Simulation summary

Formula  Functional  Remark  Thermochemical onset at 0 K [eV]
Cl⁻ production by DEA to gas-phase TaCl₂I with TaClI as the neutral fragment  r2SCAN-D4//ωB97X-D3(BJ)  not checked against measurements; a ground state's spin is unsure  1.31
gas-phase ion-pair formation e⁻ + SbH2(OMe) → SbH2⁻ + OCH3⁺ (rearranged) + e⁻  r2SCAN-D4//ωB97X-D3(BJ)  not checked against measurements  8.67
gas-phase ion-pair formation e⁻ + BCl2(OSiMe3) → BCl2⁺ + OSiMe3⁻ + e⁻  r2SCAN-D4//ωB97X-D3(BJ)  not checked against measurements  10.85
the gas-phase dissociative ionization e⁻ + RuO2H → Ru(O)H + O⁺ + 2 e⁻  r2SCAN-D4//ωB97X-D3(BJ)  not checked against measurements  19.09
gas-phase dissociative ionization e⁻ + SnCl(OEt) → Sn(OEt)⁺ + Cl + 2 e⁻  r2SCAN-D4//ωB97X-D3(BJ)  not checked against measurements  10.61
dissociative electron ionisation of an isolated CHCl₂Br molecule into CHClBr⁺, atomic chlorine and 2 outgoing electrons  PBE0-D3(BJ)//ωB97X-D3(BJ)  -  11.31
gas-phase dissociative ionization e⁻ + Te(OH)(OEt) → Te(OH)⁺ + OEt + 2 e⁻  B2GP-PLYP-D3(BJ)//ωB97X-D3(BJ)  not checked against measurements; a structure keeps a stray imaginary mode  10.91
dissociative electron attachment to gas-phase BCl₂(AsH₃) producing BCl₂⁻ and AsH₃  ωB97M-V//ωB97X-D3(BJ)  not checked against measurements  -1.05